Computed values

At the DFT (PBEsol) level, the (001) face of orthorhombic Ag2In [Cmcm, orthorhombic] (9.6 Å slab) shows a surface energy of 0.7 J/m². According to PBEsol+SOC, the (110) face of tetragonal IrCoGe2 [P4/mmm, tetragonal] (4.1 Å slab) has a surface energy of 1.1 J/m². According to WC, the (100) face of tetragonal Na5HCl4 [I4/mmm, tetragonal] (5.9 Å slab) has a surface energy of 0.4 J/m². According to PET-OMAD-S (machine-learned potential), the (010) face of orthorhombic ScNb2B4 [Immm, orthorhombic] (5.0 Å slab) has a surface energy of 3.6 J/m². At the r2SCAN+SOC level, the (101) surface of Ca4SnP [P4/mmm] (8.2 Å film) (remark: doubtful: it includes the strain energy of another functional's geometry) shows a surface energy of 0.5 J/m². At the r2SCAN meta-GGA level, the (100) surface of BaBF5 [Pmn21] (9.9 Å film) shows a surface energy of 0.4 J/m². According to r2SCAN meta-GGA, the (0001) face of trigonal Cs2CeCl6 [P-3m1, trigonal] (12.0 Å slab) has a surface energy of 0.1 J/m². At the DFT (PBEsol) level, the (001) face of tetragonal Y5NiSe4 [I4/m, tetragonal] (11.4 Å slab) shows a surface energy of 0.7 J/m².